Calculated properties

According to HSE06+D3(BJ), ordered Ge0.5Si0.5O2 (#14) (remark: doubtful: it includes the strain energy of another functional's geometry) has an energy relative to the Pmn21 order of -7.916 meV/atom.

According to PBE, SnSiO4 (C2/m) (remark: doubtful: it includes the strain energy of another functional's geometry) has an energy relative to the Pmn21 order of -7.040 meV/atom.